{"compound": "β-Si3N4 (0001) with surface densities of 6.0 nm⁻² for NH2 and 6.0 nm⁻² for NH", "system": "N atom (in H5N2Si; bonded to H, N and Si; accepting an H bond from N) of the adsorbed product of the step N-SiH2Cl* + N2H4 → N-SiH2(NHNH2)* + HCl (earlier: SiH2Cl2 binds at N-H and loses Cl as HCl), coverage 0.67 per nm²", "method": "r2SCAN+rVV10", "remark": "the product may have lower forms", "bonded N–H distance [Å]": 1.01, "N-N bond distance [Å]": 1.44, "bonded N–Si distance [Å]": 1.73, "acceptor···H separation in the H bond accepted from N–H [Å]": 2.26, "vertical offset Δz from the highest non-H atom of the pre-adsorption surface [Å]": 2.2}